DFT results

When Ba5Se3STe (Cm, monoclinic) is calculated with PBE0 (remark: doubtful: it includes the strain energy of another functional's geometry), the ΔE_mix vs. I4/m Ba5Se4Te and I4/m Ba5S4Te is 2.590 meV atom⁻¹.